First-principles data

Task: estimate the r²SCAN+U+rVV10 result for potassium lead copper chloride (K<sub>2</sub>PbCuCl<sub>6</sub>) (space group #14).
Answer: 3p orbital population per K atom (occupied states) 6.0, K 3p-band center vs. VBM (occupied states) -12.08 eV, 6s orbital population per Pb atom (occupied states) 1.9, Pb 6s-band center vs. VBM (occupied states) -6.30 eV, 6p orbital population per Pb atom (occupied states) 1.3 and 3d orbital population per Cu atom (occupied states) 9.3

Task: estimate the r2SCAN result for CsPO<sub>2</sub>N<sub>2</sub>H<sub>4</sub> (space group #96).
Answer: 2p orbital population per N atom (occupied states) 4.4, N 2p-band center vs. VBM (occupied states) -4.24 eV, 1s orbital population per H atom (occupied states) 0.5 and H 1s-band center vs. VBM (occupied states) -6.67 eV

Task: estimate the r2SCAN result for intermetallic CaRhAuGa<sub>2</sub> (space group #129).
Answer: 4d orbital population per Rh atom (occupied states) 8.5, E<sub>F</sub>-referenced center of mass of the occupied Rh 4d partial DOS -2.51 eV, 5d orbital population per Au atom (occupied states) 9.6, E<sub>F</sub>-referenced center of mass of the occupied Au 5d partial DOS -5.15 eV, 4s orbital population per Ga atom (occupied states) 1.3 and E<sub>F</sub>-referenced center of mass of the occupied Ga 4s partial DOS -6.74 eV

Q: What does r2SCAN give for intermetallic ScCoSn (space group #62)?
A: The 5p orbital population per Sn atom (occupied states) is 3.3 and the E<sub>F</sub>-referenced center of mass of the occupied Sn 5p partial DOS is -2.93 eV.